Simulation summary

1. Y2O3(111) (bixbyite, clean surface), O atom (bonded to C, and to Y of the surface) of intact adsorbed HCOOH, surface concentration Γ = 0.52 nm⁻²: HSE06 ΔSCF on r2SCAN+rVV10 geometries (remark: not checked against measurements; at best metastable, as a reacted form is lower) core-level O 1s binding-energy shift (relative to O bonded to C in gaseous HCOOH) -3.56 eV
2. hexagonal La2O3, Sn dopant on a La site, charge -2, spin 1/2, about C1 symmetry, nucleus: La with 7 O at 2.34 to 3.05 Å, 3.67 Å from the atom with the most spin: DD-PBE0 on HSE06 geometries (remark: this charge is never the stable one) net spin on the atom (in its Voronoi cell) 0.048 electrons
3. amorphous indium gallium zinc oxide with an atomic ratio of In:Ga:Zn = 2:1:3, O atom (bonded to 2 In and 2 Zn; 2.97 Å from the defect) at an O vacancy holding two H (charge +2; as one H on metal and a hydroxyl; the missing O was bonded to 3 In and 1 Zn; nearest metals In at 2.1 Å, In at 2.1 Å, Zn at 2.5 Å, In at 2.6 Å and Zn at 3.2 Å): DFT-r2SCAN (remark: not checked against measurements; a learned potential made the glass; without the cell's charged background, about 0.2 eV higher per unit of positive charge; with the core hole its sign may differ) initial-state O 1s binding-energy shift (relative to its element's mean in the defect-free film) 0.23 eV, initial-state O 1s binding-energy shift (relative to the same atom without the defect) 0.04 eV
4. reaction H2* + Cl* → HCl* + H* on Al-terminated D023-ZrAl3(110): rev-vdW-DF2 (remark: DFT didn't follow the whole path) H-H distance in the transition state (breaking bond) 1.24 Å, H-Cl distance in the transition state (forming bond) 1.44 Å, magnitude of the transition state's imaginary frequency (rigid slab) 268 cm-1, net Bader charge on the adsorbate in the transition state -0.84 e, zero-point correction to the forward barrier -0.03 eV
5. near-interface O vacancy with incorporated F in the HfO2/Si(001) stack, located 1.1 Å into the amorphous HfO2 film from interface 1, the upper (001) silicon surface: HISS (remark: one site in one model; a metastable level in HSE06; includes a wider rearrangement of the stack; the same calculation in HSE06 missed its lab check) transition level above valence band of Si (0/-1) 0.53 eV
6. NaCl-type SrO with 1 Mg substituted for Sr per 16 formula units, stress-free R3m crystal, a ≤ b ≤ c along the pseudocubic cell edges: DFT (LDA) (remark: not checked against measurements) lattice constant a 5.038 Å, lattice constant b 5.038 Å, lattice constant c 5.038 Å, volume per formula unit 31.96 Å³, largest deviation of a cell angle from 90° 0.1 degrees
7. gas-phase protolysis MoCp2Cl2 + CH3OH → Mo(CH3O)CpCl2 + CpH: transition-state theory with Eckart tunneling on PBE0-D3(BJ)//ωB97X-D3(BJ) (remark: the same calculation in ωB97M-V missed its lab check on rates; needs a change of spin, so may be far slower; another path, which needs no crossing of spins, may set the rate) log10 of the rate constant in cm³ molecule⁻¹ s⁻¹ (100 °C, triplet path, high-pressure limit) -26.4, log10 of the rate constant in cm³ molecule⁻¹ s⁻¹ (200 °C, triplet path, high-pressure limit) -23.9, log10 of the rate constant in cm³ molecule⁻¹ s⁻¹ (300 °C, triplet path, high-pressure limit) -22.2, log10 of the rate constant in cm³ molecule⁻¹ s⁻¹ (400 °C, triplet path, high-pressure limit) -20.9
8. bare Ru(0001), band of the C-N stretch of NH bonded to C and Ru (mixed with the bend of CH bonded to two C and Ru; one mode per cell) at the reacting site after the step aniline → NHPh* + H* (aniline dissociates at a bond to H), 1.0 nm² cell: r2SCAN+rVV10 (remark: the product may have lower forms) share of the named motion in the band 53 %
9. amorphous indium gallium zinc oxide with an atomic ratio of In:Ga:Zn = 1:1:4, O atom (bonded to 1 In, 1 Ga and 2 Zn; 3.02 Å from the defect) at an O vacancy with one H 2.1 Å away (charge -1; as H on metal; the missing O was bonded to 1 Ga and 2 Zn; the metals nearest to the vacant site are Ga at 1.5 Å, Zn at 1.6 Å, Zn at 1.9 Å, Ga at 3.3 Å and Zn at 3.4 Å): HSE06 on r2SCAN geometries (remark: such values missed their lab check; a learned potential made the glass; it may ionize in a larger cell; metals trap two of the electrons, and in HSE06 such forms are almost never as stable as charge +1) quadrupole coupling C_Q of ¹⁷O -2.01 MHz
10. aqueous cleavage of the Si-As bond of SiH2(OH)-AsH2 (a cluster model of arsenic-doped silicon) by OH⁻ with N(CH3)4⁺, associative mechanism, 3 additional explicit waters, preformed etchant complex at 1 mol/L: ωB97M-V/C-PCM//B3LYP-D4 (remark: this method missed its lab check) Gibbs energy barrier at 25 °C (largest rise from the reactants or any minimum reached first) 53.1 kJ/mol, log10 of the Eyring rate per bond in s⁻¹ (25 °C, 1 mol/L of preassociated etchant) 3.5
11. a-InGaO (In:Ga = 1:5), Ga atom (with a share of the trapped electrons; neighbours O at 1.87, 1.91 and 1.91 Å; nearest metal In at 2.63 Å; 4.28 Å from the defect) at interstitial H (charge -1; as a hydroxyl; nearest metals Ga at 2.4 Å, In at 2.6 Å, Ga at 2.6 Å, Ga at 2.9 Å and In at 3.2 Å): DFT-r2SCAN (remark: such values missed their lab check; a learned potential made the glass; metals trap two of the electrons, and in HSE06 such forms are almost never as stable as charge +1; includes a lasting rearrangement of the glass) quadrupole coupling C_Q of ⁷¹Ga -23.0 MHz, field-gradient asymmetry η 0.61
12. bare (-111) surface of monoclinic ZrO2, band of the rock of CH3 bonded to Si (the higher in wavenumber of 2 such; 3 modes per cell) at the reacting site after the step SiMe3(NMe2) → SiMe3* + NMe2*, slab model with a cell area of 1.3 nm²: DFT-PBEsol (remark: not checked against measurements; the product may have lower forms; rough, from few k-points) infrared intensity (per cell, summed over both in-plane directions) 350 km/mol